Task: estimate the PBEsol result for P21/c monoclinic Hf<sub>0.5</sub>Zr<sub>0.5</sub>O<sub>2</sub> with cation-site V (6.25%) and anion-site N (3.12%) (fully relaxed, single Hf<sub>15</sub>Zr<sub>15</sub>V<sub>2</sub>O<sub>62</sub>N<sub>2</sub> SQS).
Answer: mean static dielectric constant at fixed strain 20.4, smallest principal component of the clamped static dielectric tensor 17.4, intermediate principal value of the clamped static dielectric tensor 21.7 and largest principal static dielectric constant at fixed strain 22.0

Task: estimate the HSE06 result for B<sub>O</sub> in cassiterite (tin(IV) oxide) (Δμ<sub>i</sub> = 0 for all elements, relative to the elemental phases) (remark: an unsure finite-size correction; not checked against measurements).
Answer: ΔH<sub>f</sub> (E<sub>F</sub> = E<sub>VBM</sub> + E<sub>g</sub>/2) -0.10 eV, stable charge state q at midgap E<sub>F</sub> 5 e and defect formation energy ΔH<sub>D</sub>,q (q = +5, E<sub>F</sub> = E<sub>V</sub>) -7.25 eV

Task: estimate the PBEsol result for wurtzite GaN with 16.7% Y on the cation sublattice (stress-free, one Ga<sub>40</sub>Y<sub>8</sub>N<sub>48</sub> SQS, homogeneous ferroelectric reversal along the path through the layered-hexagonal nonpolar reference) (remark: not checked against measurements).
Answer: activation barrier for ferroelectric switching 331.9 meV per formula unit and energy offset of the reversed-polarization state from the starting state, without dopant migration 2.4 meV per formula unit

Task: estimate the PBE0-D3(BJ) result for gaseous Pt(CH3)2(cod) (cod: 1,5-cyclooctadiene).
Answer: shortest center-to-ligand Pt-C bond length 2.052 angstrom, d<sub>max</sub>(Pt-C), central Pt to ligand C 2.223 angstrom, IAO partial charge of the central Pt atom 0.76 e and q<sub>Bader</sub> of the central Pt 0.41 e

Task: estimate the r2SCAN-D4//rev-vdW-DF2 result for solid Zr2(thd)2(OiPr)6 (molecular crystal, space group P-1, 1 formula unit per primitive cell, an ordered model of a disordered crystal) (remark: the same calculation in rev-vdW-DF2 missed its lab check on differences between like compounds; melting and decomposition are ignored; this method overstates metal-organics' vapor pressures, on average over tenfold; a very soft mode may overstate the entropy and pressure).
Answer: decimal logarithm of the saturated vapour pressure in Pa at 25 °C -6.5, decimal logarithm of the saturated vapour pressure in Pa at 150 °C 2.0, decimal logarithm of the saturated vapour pressure in Pa at 200 °C 4.1, decimal logarithm of the saturated vapour pressure in Pa at 250 °C 5.9 and sublimation temperature T<sub>sub</sub> at a vapour pressure of 1 mmHg 426 K

Task: estimate the ωB97X-D3(BJ) result for gaseous OsBr3⁻ (quintet, anion of: osmium tribromide).
Answer: Os(center)–Br(ligand) distance 2.459 angstrom and angle Br-Os-Br 120 deg

Task: estimate the r2SCAN result for an O atom (bonded to 3 In at 2.05 to 2.11 Å) in amorphous In-Ga-Zn oxide (In:Ga:Zn = 2:1:1) (defect-free, quenched sample 3) (remark: such values missed their lab check; a learned potential made the glass).
Answer: ¹⁷O quadrupole coupling constant (C_Q) 5.31 MHz and η (EFG) 0.42

Q: What does scalar-relativistic MP2 give for the S + Y system (two neutral atoms in free space) (head-on impact, CM-frame energies, lowest electronic state obtained) (remark: not checked against measurements)?
A: The minimum internuclear distance at a collision energy of 1 eV is 1.724 angstrom, the minimum internuclear distance at a collision energy of 3 eV is 1.670 angstrom, the minimum internuclear distance at a collision energy of 10 eV is 1.536 angstrom, the minimum internuclear distance at a collision energy of 30 eV is 1.323 angstrom, the minimum internuclear distance at a collision energy of 100 eV is 1.044 angstrom and the minimum internuclear distance at a collision energy of 300 eV is 0.783 angstrom.

Q: What does r2SCAN ΔSCF on HSE06 geometries give for an In atom (bonded to 3 O at 2.11 to 2.31 Å and 1 Al at 2.87 Å; 2.0 Å from the defect's centre; 0.9 Å into the amorphous InGaZnO4 from the interface) at an O vacancy (charge 0; 0.4 Å into the amorphous Al2O3 from the interface) in a stack of amorphous Al2O3 on amorphous InGaZnO4 (remark: atoms' shifts narrowly missed their lab check; one small model of the interface; includes a wider rearrangement of the stack)?
A: The In 3d binding energy shift relative to the average inside the defect-free amorphous InGaZnO<sub>4</sub> is -0.19 eV.

Task: estimate the RPBE//r2SCAN+rVV10 result for the reaction Ti(CH3COO)2* + CH3COOH(g) → Ti(CH3COO)3* + H* (on O) at a top Ti atom (originally bonded to 5 O) on clean (110) facet of rutile-structured TiO<sub>2</sub> (cell area 1.15 nm²) (remark: not checked against measurements; a state may be metastable; sensitive to the slab's thickness).
Answer: reaction energy of ligand uptake 0.02 eV

Q: What does r2SCAN give for ZrO<sub>2</sub>:Lu (Pca2₁, 6.25% cation-site substitution, 1.56% of O sites vacant for charge balance) (film orientation (001), biaxial strain +2%, alloy model: one Zr<sub>30</sub>Lu<sub>2</sub>O<sub>63</sub> SQS, domain state: single, tensor axes: 1 = long axis, 3 = P direction from the fluorite reference) (remark: not checked against measurements)?
A: The stiffness coefficient C44 is 74 GPa, the stiffness coefficient C55 is 52 GPa and the stiffness coefficient C66 is 84 GPa.

Task: estimate the ωB97M-V/SMD//B3LYP-D4 result for aqueous hydrolysis of the silicon–nitrogen bond by H2O in silicon nitride modeled as the Si(NH<sub>2</sub>)<sub>3</sub>-NHSiH<sub>3</sub> cluster (neat H₂O, associative path, 3 added explicit H₂O) (remark: this method missed its lab check).
Answer: electronic energy of the third intermediate (an adduct) with respect to the isolated reactants -43.4 kJ mol⁻¹, electronic energy of the fourth transition structure (breaking of the Si–N bond) measured from the reactants at infinite separation -29.6 kJ mol⁻¹ and product complex (PC) electronic energy relative to infinitely separated reactants -94.3 kJ mol⁻¹

Task: estimate the B3LYP-D4/C-PCM result for the first transition state in the aqueous cleavage of the Si-O bond of Si(CH(CH3)2)(OH)2-OSiH3 (a cluster model of a low-k film or a silane's monolayer) by OH⁻ (3 further explicit waters, etchant at 1 mol/L, associative path; at this point: Si-O forms).
Answer: Si–O distance to the leaving group 1.690 angstrom, magnitude of the imaginary vibrational frequency 172 cm⁻¹, incipient Si–O bond length 2.362 angstrom and entering group–reaction centre–leaving group angle 174 deg

Q: What does r2SCAN-D4//ωB97X-D3(BJ) give for the protolytic elimination of HCl from WO<sub>2</sub>Cl<sub>2</sub> + HI to form WO<sub>2</sub>ClI in the gas phase (remark: the same calculation in ωB97M-V missed its lab check on transition metals' reaction enthalpies)?
A: The enthalpy of reaction at 298 K is 6.0 kJ mol⁻¹.

Task: estimate the RPBE//rev-vdW-DF2 result for P2 on Al/Ir-terminated IrAl(110) (remark: the same calculation in rev-vdW-DF2 missed its lab check; an adsorbate's atoms are at most weakly bonded to each other).
Answer: formation energy referenced to gas-phase PH<sub>3</sub> and H<sub>2</sub> -1.94 eV

Q: What does HSE06 give for Au<sub>i</sub> in α-quartz silicon(IV) oxide (total magnetic moment 1 μB for q = 0 and 0 μB for q = -1, metastable configuration at q = 0) (remark: one charge is never the lowest (negative U); such barriers missed their lab check, and real ones can be far lower)?
A: The Marcus-theory energy barrier to hole capture, initial charge -1 is 1.24 eV.